First-principles data

[GGA-PBEsol] ZB BeO containing 33.3% zinc (cation basis), stress-free, one quasi-random Be32Zn16O48 cell (remark: not checked against measurements): energy difference from the wurtzite phase, E − E_wurtzite = -2.3 meV per formula unit
[r2SCAN+rVV10] zinc blende Al0.75Sc0.25N with Ca on 4.17% of the cation sites and Hf on 4.17% of the cation sites, stress-free, one quasi-random Al32Sc12Hf2Ca2N48 cell (remark: not checked against measurements): energy difference from the wurtzite phase, E − E_wurtzite = 127.1 meV per formula unit
[HSE06 on r2SCAN+rVV10 geometries] rs-Zn0.67Mg0.33O with 12.5% Y and 6.25% charge-compensating vacancies on the cation sites, stress-free, one quasi-random Zn23Mg16Y6O48 cell (remark: the same calculation in r2SCAN+rVV10 missed its lab check): energy difference from the wurtzite phase, E − E_wurtzite = 10.4 meV per formula unit
[GGA-PBEsol] rock salt-type Al0.67Sc0.33N:Zn,Hf (4.17% Zn, 4.17% Hf, relative to all cations), stress-free, one quasi-random Al28Sc16Hf2Zn2N48 cell (remark: the same calculation in r2SCAN+rVV10 missed its lab check): energy difference from the wurtzite phase, E − E_wurtzite = 24.7 meV per formula unit
[r²SCAN] layered hexagonal (held flat) AlN with B on 16.7% of the cation sites and Lu on 16.7% of the cation sites, stress-free, one quasi-random Al32B8Lu8N48 cell (remark: not checked against measurements): energy difference from the wurtzite phase, E − E_wurtzite = 221.0 meV per formula unit
[LDA] AlN:B,Y (4.17 and 4.17 cat%, respectively), layered hexagonal structure with the layers fixed flat, stress-free, one quasi-random Al44B2Y2N48 cell (remark: not checked against measurements): energy difference from the wurtzite phase, E − E_wurtzite = 226.1 meV per formula unit
[HSE06 on r2SCAN+rVV10 geometries] Co-doped rocksalt ZnO with 4.17% of the cation sites substituted, stress-free, one quasi-random Zn46Co2O48 cell (remark: the same calculation in r2SCAN+rVV10 missed its lab check; a structure has almost no gap, so the k-mesh may be too coarse): energy difference from the wurtzite phase, E − E_wurtzite = 255.6 meV per formula unit
[r²SCAN] Mg-Mo codoped zincblende GaN with 6.25% and 2.08% of the cations replaced, respectively, stress-free, one quasi-random Ga44Mg3MoN48 cell (remark: not checked against measurements): energy difference from the wurtzite phase, E − E_wurtzite = 8.8 meV per formula unit
[LDA] rock salt Al0.75Sc0.25N with Zn on 8.33% of the cation sites and Hf on 8.33% of the cation sites, stress-free, one quasi-random Al28Sc12Hf4Zn4N48 cell (remark: the same calculation in r2SCAN+rVV10 missed its lab check): energy difference from the wurtzite phase, E − E_wurtzite = 13.6 meV per formula unit
[r2SCAN+rVV10] rock salt GaN with Be on 25% of the cation sites and Si on 25% of the cation sites, stress-free, one quasi-random Ga24Be12Si12N48 cell (remark: this method missed its lab check): energy difference from the wurtzite phase, E − E_wurtzite = 863.1 meV per formula unit
[HSE06 on r2SCAN+rVV10 geometries] In-Gd codoped zincblende AlN with 16.7% and 16.7% of the cations replaced, respectively, stress-free, one quasi-random Al32In8Gd8N48 cell (remark: not checked against measurements): energy difference from the wurtzite phase, E − E_wurtzite = 46.4 meV per formula unit
[r²SCAN] Li-B codoped zincblende ZnO with 4.17% and 4.17% of the cations replaced, respectively, stress-free, one quasi-random Zn44Li2B2O48 cell (remark: not checked against measurements): energy difference from the wurtzite phase, E − E_wurtzite = 20.1 meV per formula unit